Simulation summary

According to MACE-MPA-0 (machine-learned potential), Sn3Si4Ge7 in R3m (R3m order with 43% unlike pairs) has a relative energy vs. the R3m ordering with 29% heteroatomic pairs of 0.652 meV per atom.
At the PET-OMAD-S+D3(BJ) (machine-learned potential) level, In4Ga3As7 in R3m (R3m order with 14% unlike pairs) shows a relative energy vs. the R3m ordering with 29% heteroatomic pairs of -0.277 meV per atom.